a Ge vacancy near the interface of SiO2 on Si0.5Ge0.5(001) strained to Si, 4.9 Å into the Si0.5Ge0.5 from interface 2, at a site bonded to 2 Ge + 2 Si by hybrid DFT (HSE06) (remark: one site in one model; shallow levels aren't counted; a nearby site is lower; a lower state of another sort isn't counted; the defect moves or rebonds away from this site) => thermodynamically stable charge state for EF at the Si0.5Ge0.5 valence band maximum 0.00 e, stable charge state for the Fermi level at the Si0.5Ge0.5 conduction band minimum -2 e
anatase-type TiO2 with 4 substitutional P and 1 vacancy, all on the Ti sublattice, per 16-formula-unit cell, stress-free P1 structure, lowest-energy arrangement identified by r²SCAN+rVV10 (remark: not checked against measurements) => theoretical VBM–CBM gap 2.89 eV
N2O* dissociation to NO* + N* on CH2CHCHCH2/Mo(110) with 1.8 CH2CHCHCH2 species/nm², periodic surface cell of 1.12 square nanometres by optB88-vdW//rev-vdW-DF2 (remark: not checked against measurements; the layer rearranges into a higher form than its reference, and a lower one may exist; an adsorbed state may be short-lived; it may split as it lands; the layer rearranges into a lower form than its reference; the layer has a lower arrangement that the search missed) => energy change of the surface reaction, each species adsorbed on its own -2.25 eV
scandium and vanadium co-doped HfO2, antipolar orthorhombic phase (Pbca), at 6.25% and 6.25% of cation sites, respectively, 0 GPa, Hf28Sc2V2O64 quasirandom supercell, single configuration by r²SCAN+rVV10 => average Bader charge of Sc 2.13 e, average Bader charge of Hf 2.73 e, average Bader charge of V 2.35 e, average Bader charge of O -1.33 e